## Hf2Si2CGe3 (Cmm2, No. 35)
LDA results
mean density of states in a window of roughly ±0.2 eV centred on EF: 0.385 states/eV per atom